DFT results

According to r2SCAN, the (100) surface of TbN in Fm-3m (ending in TbN over TbN) has a displacement of surface terbium atoms away from the middle of the slab of -0.07 Å and a displacement of surface nitrogen atoms away from the middle of the slab of -0.12 Å. At the r2SCAN level, the (101) surface of CaLa2Cu2O6 in I4/mmm (ending in CuO over O) shows a displacement of surface oxygen atoms away from the middle of the slab of -0.02 Å and a displacement of surface copper atoms away from the middle of the slab of -0.04 Å. At the r2SCAN level, a (010)-oriented surface of dicalcium stannate (Ca$_{2}$SnO$_{4}$) in Pbam (outermost layer O, subsurface Ca) shows a displacement of surface oxygen atoms away from the middle of the slab of -0.09 Å. According to r2SCAN, a (211)-oriented surface of chromium(III) nitride (CrN) in Immm (outermost layer N, subsurface Cr) has a displacement of surface nitrogen atoms away from the middle of the slab of -0.20 Å. According to r2SCAN, a (001)-oriented surface of AlZn$_{3}$Au$_{4}$La$_{2}$ in P-4m2 (outermost layer a half-occupied layer of Au, subsurface Zn) has a displacement of surface gold atoms away from the middle of the slab of -0.38 Å. According to r2SCAN, a (201)-oriented surface of ordered Ta$_{0.75}$Nb$_{0.25}$C in Cmmm (outermost layer Ta$_{3}$NbC$_{4}$, subsurface Ta$_{3}$NbC$_{4}$) has a displacement of surface carbon atoms away from the middle of the slab of 0.06 Å, a displacement of surface tantalum atoms away from the middle of the slab of -0.13 Å and a displacement of surface niobium atoms away from the middle of the slab of -0.12 Å. At the r2SCAN level, a (001)-oriented surface of RhSrSi$_{2}$ in P2$_{1}$/m (outermost layer Si, subsurface Sr) shows a displacement of surface silicon atoms away from the middle of the slab of -0.49 Å. At the r2SCAN level, a (001)-oriented surface of Han blue (BaCuSi$_{4}$O$_{10}$) in P4/ncc (outermost layer a half-occupied layer of Ba, subsurface CuO$_{4}$) shows a displacement of surface barium atoms away from the middle of the slab of -0.57 Å. According to r2SCAN, a (112)-oriented surface of Ni$_{2}$SrSi$_{2}$ in Cmcm (outermost layer Si, subsurface Sr) has a displacement of surface silicon atoms away from the middle of the slab of -0.12 Å. At the r2SCAN level, a (0001)-oriented surface of Al$_{3}$Zr$_{5}$C in P6$_{3}$/mcm (outermost layer a half-occupied layer of Zr$_{2}$C, subsurface Zr$_{3}$Al$_{3}$) shows a displacement of surface zirconium atoms away from the middle of the slab of -0.07 Å and a displacement of surface carbon atoms away from the middle of the slab of -1.06 Å. According to r2SCAN, a (001)-oriented surface of ScYS$_{3}$ in Pnma (outermost layer 2 S, subsurface S) has a displacement of surface sulfur atoms away from the middle of the slab of -0.02 Å. According to r2SCAN+U, the (101) surface of FeSnF6 in P-1 (ending in F over 2 F) has a displacement of surface fluorine atoms away from the middle of the slab of 0.03 Å. At the r2SCAN level, a (230)-oriented surface of InMg$_{2}$PN$_{4}$ in Pmn2$_{1}$ (outermost layer MgIn (out of Mg$_{4}$In$_{2}$P$_{2}$N$_{4}$), subsurface N, N, Mg$_{3}$InP$_{2}$N$_{4}$ (out of Mg$_{4}$In$_{2}$P$_{2}$N$_{4}$) and N) shows a displacement of surface indium atoms away from the middle of the slab of -0.25 Å and a displacement of surface magnesium atoms away from the middle of the slab of -0.10 Å. According to r2SCAN, the (10-10) surface of MnNi3Al2 in P-3m1 (ending in NiAl over MnNi) has a displacement of surface nickel atoms away from the middle of the slab of -0.15 Å and a displacement of surface aluminum atoms away from the middle of the slab of -0.06 Å. According to r2SCAN+rVV10, a (100)-oriented surface of beta-plumbous oxide in Pbcm (outermost layer Pb, subsurface O) has a displacement of surface lead atoms away from the middle of the slab of 0.02 Å. At the r2SCAN level, a (100)-oriented surface of CuNa$_{2}$KO$_{2}$ in I4mm (outermost layer CuNa2KO2, subsurface CuNa2KO2) shows a displacement of surface sodium atoms away from the middle of the slab of -0.02 Å, a displacement of surface copper atoms away from the middle of the slab of -0.08 Å and a displacement of surface potassium atoms away from the middle of the slab of -0.07 Å.